Computed values

We ran PBEsol on a Si substitutional on Sb (Si(Sb)) in Y8Sb3Te4S [R-3m] (site fraction 1/6) and found that its DOS within ~0.4 eV of E_F is 0.403 states/eV per atom.
We ran r2SCAN on Mn substituting for Mo (site 2 of 3) in TiNbMo6 [P4/mmm] (1 in 24) and found that its DOS within ~0.4 eV of E_F is 0.632 states/eV per atom.
We ran HSE06 on the (010) AuPdMg3 surface [Cmcm] (film thickness 7.9 Å) (remark: doubtful) and found that its work function φ is 3.24 eV.
We ran HSE06 on a Ca substitutional on Ru (Ca(Ru)) in RuB2 [Pmmn] (site fraction 1/8) and found that its ΔE_sub is 5.40 eV.